Computed values

Task: estimate the GGA-PBEsol result for the In₂SeS(100) surface (#31) (t_film = 4.0 Å).
Answer: electron affinity 4.25 eV

Q: What does GGA-PBEsol give for the A7 Sb(0001) surface (t_film = 7.4 Å)?
A: The mean distance to the nearest neighbour is 2.921 Å, the distance between the film's outermost nuclei is 5.225 Å and the shortest distance between two atoms is 2.921 Å.

Q: What does LDA give for a sheet of CoI2 (P-3m1) (1 layer)?
A: The net moment is 0.50 μB/atom.

Q: What does AM05 give for Ti3CN2 (P-3m1)?
A: The density of states within about 0.4 eV of the Fermi level is 0.370 states/eV per atom.

Measurements on the (110) surface of InSb (F-43m) find an ionisation energy of 4.77 eV (single crystal, (110) face, photoelectric threshold).
Q: What does GGA-PBE give for the zinc-blende InSb(110) surface (#216) (t_film = 11.6 Å)?
A: The ionization energy is 4.41 eV.

Q: What does LDA give for KLiSe (P4/nmm)?
A: The computed widest gap near the Fermi level is 2.516 eV and the computed gap between filled and empty levels is 2.516 eV.

Task: estimate the GGA-PBEsol result for a (10-10) thin film of Sn₂ZnNi (~7 Å thick, outermost Sn replaced by Ge).
Answer: computed band gap 0.00 eV

Task: estimate the MACE-MPA-0 (machine-learned potential) result for AlGa₄PAs₄ (#44).
Answer: volume 23.0 Å³/atom